First-principles data

- monoclinic HfO₂ in P2₁/c, no. 14, Hf-site Hg (Hg(Hf)), net spin 1 μB at charge -1 and 0 μB at charge -2: r2SCAN meta-GGA (remark: this method missed its lab check) (1-/2-) defect level above the top of the valence band 0.92 eV, (1-/2-) defect level below the bottom of the conduction band 3.66 eV